low-density amorphous structure of InGaZnO4 at 4.75 grams per cubic centimetre, In atom (bonded to 5 O at 2.10 to 2.15 Å), defect-free quenched configuration #2 by r2SCAN (remark: such values missed their lab check, which had only other elements; a learned potential made the glass) → quadrupole coupling C_Q of ¹¹⁵In 160 MHz, field-gradient asymmetry η 0.62